DFT results

Crystal; Symmetry; Functional; Calculated band gap Eg [eV]
ordered K0.5Rb0.5BiS2; No. 5; r²SCAN+rVV10; 1.94
VMgPO2F8; No. 8; DD-RSH-CAM; 8.27